DFT results

With PBEsol on r2SCAN geometries, we obtain for calcium incorporated on the tungsten sublattice in cubic tungsten mononitride (Pm$\bar{3}$m, #221) (chemical-potential range limited by precipitation of the pure elements or by vacancies forming spontaneously, without other compounds as competing phases) (remark: not checked against measurements) a solution energy of Ca under W-rich conditions, relative to bulk Ca of 2.70 eV and a solution energy of Ca under N-rich conditions, relative to bulk Ca of 1.61 eV.
With PBEsol ΔSCF on r2SCAN+rVV10 geometries, we obtain for a C atom (in C4H10AlO4; bonded to 3 H and O) of the adsorbed product of the step O-AlMe(OiPr)* + O3 → O-Al(OiPr)(OOOMe)* (earlier: AlMe2(OiPr) monomer binds at O-H and loses Me as CH4) on hydroxylated α-Al$_2$O$_3$(0001) (15.3 bridging OH/nm²) (0.73 nm⁻² coverage) (remark: its lab check passed, but had no case like this; the product may have lower forms) an E$_B$(C 1s) (adsorbate-free surface E$_{vac}$ = 0, calibrated to one experimental line) of 290.89 eV.
Calculations on a C atom (in a molecule with no bond to the surface; bonded to 2 H and 2 C; one of 2 alike) of intact adsorbed 3-hexyne on amorphous HfO$_2$ surface at a coverage of 6.7 OH per nm² (0.84 nm⁻² coverage) with r2SCAN ΔSCF on r2SCAN+rVV10 geometries (remark: its lab check passed, but had no case like this; one small patch, and a learned potential made the glass) yield an E$_B$(C 1s) (adsorbate-free surface E$_{vac}$ = 0, calibrated to one experimental line) of 290.17 eV.
With rev-vdW-DF2, we obtain for Pt(CH3)(CO)2 adsorbed on Pt(111) (remark: this method missed its lab check; a ligand is bound by another atom than usual) an E$_{form}$ using solid Pt and CH$_4$, H$_2$O and H$_2$ gases as references of 3.09 eV.
With PBEsol ΔSCF on r2SCAN+rVV10 geometries, we obtain for a surface O atom (bonded to Si, and to Si of the adsorbate; 0.9 Å below the adsorbate-free surface's top heavy atom) beside reacted SiH3(NMe2) (split into C2H8NSi (on O) and H (on Si)) on dehydrated a-SiO$_2$ (strained, exposed Si sites, 1.4 free OH nm⁻²) (0.69 nm⁻² coverage) (remark: its lab check passed, but had no case like this; one small patch, and a learned potential made the glass; the surface is metastable, as it has a lower form; other products may be lower) an E$_B$(O 1s) (adsorbate-free surface E$_{vac}$ = 0, calibrated to one experimental line) of 537.90 eV and an O 1s CLS relative to the substrate component of -0.27 eV.
Calculations on Mn diffusion along the Σ7 (21-30)[0001] symmetric tilt grain boundary in hcp Ru with r2SCAN (remark: this method missed its lab check) yield a Mn–V pair migration energy along [0001] (Ru sites) of 1.58 eV, a Mn–V pair migration energy along [4$\bar{5}$10] (Ru sites) of 2.28 eV and a Mn interstitial(cy) migration barrier along [0001] of 1.18 eV.
Calculations on Ti on Hf's site next to a vacancy of Si in HfSiO4 (I41/amd) (charge -1, spin 1/2, about C2v symmetry, nucleus: O with 1 O at 1.31 Å and 2 Hf at 2.14 to 2.81 Å, with the most spin, mean of 2 alike) with HSE06 yield an oxygen-17 hyperfine interaction tensor eigenvalue closest to zero of 40.4 MHz, an intermediate-magnitude principal value of the ¹⁷O hyperfine tensor of 46.2 MHz, an oxygen-17 hyperfine interaction tensor eigenvalue farthest from zero of -217 MHz and a core-polarisation term of the isotropic ¹⁷O HFCC of 72.3 MHz.
With PBEsol ΔSCF on r2SCAN geometries, we obtain for titanium incorporated on the silicon sublattice neighboring a hydrogen interstitial in 4H-carborundum (4H polytype, charge -1, on the Si site with 4 C at 1.88 to 1.89 Å, atom: C with 3 Si at 1.84 to 1.86 Å and 1 Ti at 2.02 Å, 2.0 Å from the defect) (remark: such values missed their lab check) a C 1s core-level shift relative to the same site in the perfect crystal of -0.99 eV and a C 1s XPS chemical shift vs. the mean of all carbon sites in the defect-free crystal of -1.01 eV.
With r2SCAN+rVV10//rev-vdW-DF2, we obtain for the reaction Ni(Me-amd)2(g) + 2 Al(CH3)3(g) → NiAl(s) + Al(Me-amd)(CH3)2(g) + CH3NC(CH3)NCH2(g) + 1/2 H2(g) + 4 CH3(g) (Me-amd: N,N'-dimethylacetamidinate) (remark: this method missed its lab check, putting depositions too far uphill) a ZPE-uncorrected reaction energy (electronic energies only) of 4.17 eV, a reaction Gibbs energy at 200 °C with all gaseous species at partial pressures of 1 bar of 1.49 eV, a reaction Gibbs energy at 300 °C with all gaseous species at partial pressures of 1 bar of 1.02 eV and a reaction Gibbs energy at 400 °C with all gaseous species at partial pressures of 1 bar of 0.56 eV.
Calculations on an interfacial N dangling bond backed by two Si and one Al, with F added, in Si$_3$N$_4$ on the polar faces of Al$_{0.25}$Ga$_{0.75}$N (1.1 Å into amorphous Si$_3$N$_4$ from interface 1 (metal-polar Al$_{0.25}$Ga$_{0.75}$N(0001)/Si$_3$N$_4$)) with HISS (remark: one site in one model; the site was built around H, so may be tight; a lower structure may be missing; the passivant doesn't stay bonded at the defect; the defect moves or rebonds away from this site; not checked against measurements) yield a dissociation energy for release of a free F atom, defect charge q = -1 in both initial and final states of 1.93 eV, a F removal energy referenced to the free atom at E$_F$ = (E$_c$ + E$_v$)/2 of Al$_{0.25}$Ga$_{0.75}$N (positive if bound) of 1.93 eV and a F binding energy relative to the gas-phase atom (positive when bound, electron chemical potential at the Al$_{0.25}$Ga$_{0.75}$N CBM) of 4.13 eV.
Calculations on an ordered monolayer of the phosphonic acid C6H6F9O3P (R-PO(OH)2 → RPO3H* + ½ H2, R = 1H,1H,2H,2H-perfluorohexyl) on unmodified TiN (100) surface (packing density 3.74 molecules/nm², 2 per supercell) with r2SCAN+rVV10 on rev-vdW-DF2 geometries (remark: not checked against measurements) yield a reaction energy per molecule relative to the uncoated surface and gas-phase molecules (negative = favorable) of -3.93 eV and a substrate workfunction (WF) before SAM deposition of 2.78 eV.
With r2SCAN+rVV10//rev-vdW-DF2, we obtain for the SiH$_3$Cl* → SiH$_2$Cl* + H* step on Co/Si-terminated CoSi(100) carrying 1.3 preadsorbed N,N'-diisopropylacetamidinate (iPr-amd) ligands per nm² (1.56 nm² cell, iPr-amd: N,N'-diisopropylacetamidinate) (remark: the same calculation in rev-vdW-DF2 missed its lab check on clean surfaces' barriers; it may split as it lands; the slab's lower magnetic state isn't used) an E$_{TS}$ − E$_{IS}$, with the adsorbed reactant as initial state of 0.33 eV.
Calculations on zirconium incorporated on the gallium sublattice neighboring a vacancy on the gallium sublattice in beta-gallia (C2/m, #12) (4-fold O-coordinated Ga site (mean distance 1.84 Å) and 4-fold O-coordinated Ga site (mean distance 1.84 Å), total magnetic moment 1 μB for q = -1 and 0 μB for q = -2, metastable configuration for q = -1) with HISS (remark: it has rearranged away from the named sites; one charge is never the lowest (negative U); such values missed their lab check) yield an E$_{em}$ for electron capture at q = -1 (vertical, if radiative) of 1.73 eV and an optical ionization energy (vertical) for electron detrapping from charge -2 of 4.69 eV.
Calculations on a C atom (in C5HF6O2; bonded to O and 2 C; one of 2 alike) of reacted hexafluoroacetylacetone (enol) (split into C5HF6O2 (on Mg) and H (on O)) on clean MgO(100) slab (0.71 nm⁻² coverage) with r2SCAN on r2SCAN+rVV10 geometries (remark: other products may be lower; less sure, as electrons probably drifted into a level that the hole pulls down) yield a C Bader charge (core-hole state, incl. hole charge) of -0.21 e and a ΔN$_{Bader}$ of the adsorbate (core-hole state minus ground state, overestimates charge transfer) of 0.32.
Calculations on MoO$_2$Br$_2$* dissociation to MoO$_2$Br* + Br* on NH/Mo(110) with 10.7 NH species/nm² (supercell area of 1.12 nm²) with RPBE//rev-vdW-DF2 (remark: the layer rearranges into a higher form than its reference, and a lower one may exist) yield an E$_{TS}$ − E$_{IS}$, with the adsorbed reactant as initial state of 0.75 eV, an E$_a$,app (from the gas-phase reactant) of -0.28 eV and a transition-state energy relative to that on the clean surface, both referenced to the gas phase of 2.78 eV.
With r2SCAN on HSE06 geometries, we obtain for gallium incorporated on the aluminum sublattice neighboring zirconium incorporated on the aluminum sublattice in w-aluminium nitride (charge 0, spin 1/2, about Cs symmetry, nucleus: Al with 4 N at 1.87 to 1.92 Å, 3.0 Å from the atom with the most spin) an e²qQ/h of ²⁷Al of -2.57 MHz and a spin-up minus spin-down electron count in the atom's Voronoi cell of 0.013 electrons.